SnCu2CaGeTe4 [Cm, No. 8]
functional: derived from perturbation theory for the dielectric response (r²SCAN)
largest principal refractive index: 4.60
⟨Z*⟩(Sn): 4.63 e

CuMoO4 [Cm]
functional: r²SCAN, with HSE06's ε∞
largest principal refractive index: 2.11

NbV3O10 [I4/mmm]
functional: derived from perturbation theory for the dielectric response (r²SCAN)
largest principal refractive index: 2.80
largest principal Born effective charge of V: 9.24 e

Bi2Pb3Te6 [C2/m, No. 12]
functional: derived from perturbation theory for the dielectric response (r²SCAN)
largest principal refractive index: 5.43
⟨Z*⟩(Bi): 8.29 e